{"formula": "Rb2HgAuCl6", "sg": "C2/m", "xc": "r2SCAN+rVV10", "volume [Å³/atom]": 29.0}